DFT results

crystal	space group	system	method	remark	result
tetragonal Nb5Fe	#123	-	TASK	-	average DOS within approximately ±0.2 eV of the Fermi level 0.931 states/eV per atom; spin polarization near the Fermi level 10.88 %; max. atomic spin moment m_s 2.573 μ_B
BiIn2SbTe6	Cm	+4.5% shear strain between [100] and [010]	r²SCAN+D3(BJ)	doubtful: the k-mesh, or the interpolation on it, may be too coarse	average DOS within approximately ±0.2 eV of the Fermi level 0.075 states/eV per atom
rhombohedral Zr2Si3C4Ge	#160	under 6 GPa	DFT-PBEsol	-	average DOS within approximately ±0.2 eV of the Fermi level 0.343 states/eV per atom
CeCoGe3	I4mm	-	hybrid DFT (HSE06)	-	average DOS within approximately ±0.2 eV of the Fermi level 0.411 states/eV per atom
trigonal Y3SbBi2	#164	-	r²SCAN+SOC	-	average DOS within approximately ±0.2 eV of the Fermi level 0.137 states/eV per atom
orthorhombic Cu5Ga	#65	-1% biaxial strain parallel to (001)	DFT (LDA)	-	average DOS within approximately ±0.2 eV of the Fermi level 0.301 states/eV per atom
trigonal ZrHfNbN3	#156	-	revTPSS	-	average DOS within approximately ±0.2 eV of the Fermi level 0.341 states/eV per atom
TiCd2Sn	P4/mmm	on the lattice of TiAu2Sn	DFT (r2SCAN)	-	average DOS within approximately ±0.2 eV of the Fermi level 0.337 states/eV per atom; mean Fermi speed 5.801 10⁵ m/s; unscreened plasma energy averaged over polarisation directions 4.468 eV; intraband plasma energy for polarisation parallel to the basal plane 4.574 eV; unscreened plasma frequency along c 4.248 eV; mean ρ_0 × λ over crystal directions 17.34 10⁻¹⁶ Ω m²
Hf3TaN4	P4/mmm	on the lattice of Hf3ZrN4	hybrid DFT (HSE06)	-	average DOS within approximately ±0.2 eV of the Fermi level 0.272 states/eV per atom
NbIr3	Pm-3m	+2% uniaxial strain along [111]	hybrid DFT (HSE06)	-	average DOS within approximately ±0.2 eV of the Fermi level 0.242 states/eV per atom; mean Fermi speed 8.095 10⁵ m/s; strain energy 11.80 meV per atom; uniaxial tensile stress (negative in compression) 12.71 GPa
Ti7InN2	Fm-3m	-	hybrid DFT (HSE06)	-	average DOS within approximately ±0.2 eV of the Fermi level 0.889 states/eV per atom
NbCu2	I4/mmm	on the lattice of NbPt2	r²SCAN+SOC	-	average DOS within approximately ±0.2 eV of the Fermi level 0.986 states/eV per atom; mean Fermi speed 2.866 10⁵ m/s